DFT results

r2SCAN+D3(BJ) run on YbOCl in R-3m, under 6 GPa finished: mean density of states in a window of roughly ±0.2 eV centred on E_F = 3.103 states/eV per atom
r²SCAN run on SnCuBa in P-6m2, with the lattice vectors of BaAuSn finished: average distance from each atom to its closest neighbor = 3.070 Å, average of the 3 shortest interatomic distances from the Cu site = 2.787 Å
PET-OMAD-S+D3(BJ) (machine-learned potential) run on zinc blende ZnSe finished: lattice thermal conductivity at room temperature, averaged over x, y and z = 21.70 W/mK, orientation-averaged phonon thermal conductivity at room temperature for isotopically pure material = 22.97 W/mK [experiment: thermal conductivity 18 W/(m K) (cubic, single crystal)]
GGA-PBEsol run on LiSrP in P-6m2 finished: calculated VBM–CBM gap = 0.8 eV
MACE-MPA-0 (machine-learned potential) run on Cu2Ni3Y in P6/mmm, under biaxial strain of -0.75% in the (0001) plane finished: E(ε) − E(0) = 1.244 meV per atom, avg. in-plane stress (+ = tension) = -1.898 GPa
r²SCAN run on Li3Fr2I4Br in C2/m finished: ⟨d_NN⟩ for I = 2.758 Å, ⟨d_NN⟩ for Br = 2.517 Å
GGA-PBEsol run on HgSnS2 in P-3m1 finished: bulk modulus B_0 = 24 GPa
HSE run on Cu2Ni in P-3m1, uniaxial strain ∥ [11-20]: +2.25% finished: calculated VBM–CBM gap = 0.0 eV
GGA-PBEsol run on VTa2N3 in R32 finished: bulk modulus B_0 = 357 GPa
r²SCAN run on CdSn4SeTe4 in R3m finished: ρ_calc = 6.345 g/cm³, average distance from each atom to its closest neighbor = 3.013 Å, unit cell dimension a = 4.414 Å, length of lattice vector c = 54.74 Å, average of the 6 shortest interatomic distances from the Cd site = 3.032 Å
r²SCAN run on Zn2AuY3 in P-3m1 finished: c33 = 128.1 GPa, c44 = 33.27 GPa, ν_H = 0.298, polycrystalline longitudinal sound velocity = 4.093 km s⁻¹, polycrystalline transverse sound velocity = 2.197 km s⁻¹, θ_D from elastic constants = 257.6 K
SevenNet-0 (machine-learned potential) run on Cs3AuO in Pm-3m finished: E_f = -0.7 eV atom⁻¹
rVV10 run on BiSeBr in P21/m finished: E_f = -0.7 eV atom⁻¹
OFR2 run on BaLiBO3 in C2/m finished: electron effective mass m* = 0.66 m0
GGA-PBEsol run on rock-salt SnTe in Fm-3m (remark: doubtful: the k-mesh, or the interpolation on it, may be too coarse; without LO-TO splitting) finished: highest-frequency Γ mode without LO–TO splitting = 31 1/cm [experiment: zone-centre TO phonon 3.2 meV (rock salt, 4 K)]
GGA-PBEsol run on Ag2NaInI4 in P2/m finished: VRH shear modulus G = 8.10 GPa, E_Hill = 22.16 GPa, ν_H = 0.369, polycrystalline longitudinal sound velocity = 2.606 km s⁻¹, polycrystalline transverse sound velocity = 1.189 km s⁻¹
GGA-PBEsol run on RbNa2YCl6 in R3 finished: E_f = -2.1 eV atom⁻¹
GGA-PBEsol run on ZnPd5 in Cmmm finished: volume = 14 Å³ per atom
GGA-PBEsol run on ZnLaSn in I4/mmm finished: volume = 25 Å³ per atom
mBEEF run on InO in I4/mmm, under 4 GPa finished: volume = 18 Å³ per atom
DD-PBE0 run on PbSnCl2I2 in P-1 finished: calculated VBM–CBM gap = 3.3 eV
GGA-PBEsol run on Ca3N2 in C2/m finished: lowest Γ-point phonon frequency excluding acoustic modes (imaginary reported as negative) = 79.43 1/cm
GGA-PBEsol run on Li2KCsSe2 in P4mm finished: bulk modulus B_0 = 19 GPa
HSE run on Ti4C2SbAs in P-6m2, on the lattice of Sc4C2SbAs finished: calculated VBM–CBM gap = 0.0 eV